DFT results

- hydroxylated α-cristobalite SiO2(101) (single silanols, 4.9 OH/nm²), band of the O-H stretch of hydrogen-bonded OH bonded to Hf and Si (one mode per cell) at the reacting site before the step O-HfBr3* + H → O-HfBr2* + HBr (earlier: HfBr4 binds at O-H and loses Br as HBr), 1.6 nm² cell: r²SCAN+rVV10 (remark: such values missed their lab check in r2SCAN+rVV10; rough for a hydrogen-bonded group) anharmonic wavenumber (Morse estimate) 3296 cm-1